First-principles data

an extra Ar atom in amorphous TiSi, mean over cells, without zero-point energy by RPBE on rescaled r2SCAN geometries (remark: not checked against measurements; a site's energy may be too low, if the glass itself settled; a most stable site has a host atom moved to another place, and a lower one may have been missed; the chain of hops may not join up in DFT; for H in metallic glasses such barriers are mostly above the measured ones; a learned potential made the glass) → activation energy of diffusion 3.03 eV